DFT results

At the r²SCAN level, Hf6Sn3C4 (#194) shows a ρ of 11.46 g/cc, an energy relative to competing phases of 44 meV per atom, a cohesion energy of 6.86 eV atom⁻¹ and a density of states at the Fermi level of 0.25 per eV per atom.
At the r²SCAN level, half-Heusler TiFeSb shows a ρ of 6.93 g/cc, an energy relative to competing phases of 21 meV per atom, a cohesion energy of 4.31 eV atom⁻¹ and a density of states at the Fermi level of 0.40 per eV per atom.
According to r²SCAN, Cs3Y2I9 (#164) has a ρ of 4.29 g/cc, an energy relative to competing phases of 17 meV per atom and a cohesion energy of 3.27 eV atom⁻¹.
As measured, SiO2 (phase not stated) has a density of 2.6 g/cm³ (not fused silica) and a cohesive energy of 1864.9 kJ/mol, or 6.4428 eV per atom (standard enthalpy of atomization). At the r²SCAN+rVV10 level, silicon(IV) oxide (SiO2) (#5) shows a ρ of 2.27 g/cc, an energy relative to competing phases of 25 meV per atom and a cohesion energy of 6.53 eV atom⁻¹.
At the r²SCAN level, LuV30C30H (#148) shows a ρ of 6.11 g/cc, an energy relative to competing phases of 89 meV per atom, a cohesion energy of 6.58 eV atom⁻¹ and a density of states at the Fermi level of 0.50 per eV per atom.
According to r²SCAN, Y3BiO3 (#12) has a ρ of 6.59 g/cc, an energy relative to competing phases of 36 meV per atom and a cohesion energy of 6.35 eV atom⁻¹.
At the r²SCAN+rVV10 level, P15S2 (#14) shows a ρ of 2.43 g/cc, an energy relative to competing phases of 32 meV per atom and a cohesion energy of 3.50 eV atom⁻¹.
At the r²SCAN+rVV10 level, ZrBi (#194) shows a ρ of 9.22 g/cc, an energy relative to competing phases of 63 meV per atom, a cohesion energy of 4.71 eV atom⁻¹ and a density of states at the Fermi level of 0.57 per eV per atom.
Experiment gives Mg2WO5 (monoclinic) a density of 5.6 g/cm³. At the r²SCAN level, Mg2WO5 (#63) shows a ρ of 5.42 g/cc, an energy relative to competing phases of 74 meV per atom and a cohesion energy of 5.86 eV atom⁻¹.
At the r²SCAN level, ZnGa2SnN4 (#31) shows a ρ of 6.37 g/cc, an energy relative to competing phases of 10 meV per atom and a cohesion energy of 4.06 eV atom⁻¹.
According to r²SCAN+D4, La3As2Cl2 (#166) has a ρ of 5.03 g/cc, an energy relative to competing phases of 1 meV per atom and a density of states at the Fermi level of 0.22 per eV per atom.
In experiments on NaBiSe2 (NaCl type, disordered cations, Fm-3m), the density is 6.4 g/cm³ (powder, pycnometer). At the r²SCAN+rVV10 level, NaBiSe2 (#166) shows a ρ of 6.16 g/cc, an energy relative to competing phases of -77 meV per atom and a cohesion energy of 3.12 eV atom⁻¹.
According to r²SCAN+rVV10, Er6PtCl10 (#2) has a ρ of 5.72 g/cc and an energy relative to competing phases of 27 meV per atom.
According to r²SCAN, Ba9Ni4Sn5O27 (#166) has a ρ of 6.48 g/cc, an energy relative to competing phases of 39 meV per atom and a cohesion energy of 5.09 eV atom⁻¹.
According to r²SCAN+U, CuCoAl2O6 (R3) has a ρ of 5.16 g/cc and an energy relative to competing phases of 84 meV per atom.
As measured, PbGeO3 (phase not stated) has a density of 6.54 g/cm³ (single crystal). According to r²SCAN, lead metagermanate (PbGeO3) (#148) has a ρ of 6.76 g/cc, an energy relative to competing phases of -19 meV per atom and a cohesion energy of 4.69 eV atom⁻¹.